Formula & Functional & Theoretical least direct gap [eV] & Quasiparticle weight at valence top & Quasiparticle weight at conduction bottom & Theoretical band gap with spin-orbit coupling [eV] & Theoretical least direct gap with spin-orbit coupling [eV] \\
\hline
rhombohedral strontium uranate & GW (G₀W₀@r2SCAN) & 3.52 & 0.72 & 0.68 & 3.07 & 3.30 \\